Calculated properties

Al3ScN4 (Cm), (11-1) face, ScAlN2-terminated, with Al2N2 beneath, from the bulk band edges
functional: hybrid DFT (HSE06)
IP: 4.80 eV

LiScS2 (R-3m), (10-11) surface, ending in half a plane of Li over S, from the bulk band edges
functional: hybrid DFT (HSE06)
IP: 6.02 eV

Ti3ZrSr4O12 (P4/mmm), (001) face, SrO-terminated, with TiO2, SrO, TiO2, SrO and TiO2 beneath, from the bulk band edges
functional: hybrid DFT (HSE06)
IP: 4.47 eV

Ag3CsSe2 (C2/m), (010) face, Ag3CsSe2-terminated, with Ag3CsSe2 beneath, from the bulk band edges
functional: r2SCAN+rVV10
IP: 4.37 eV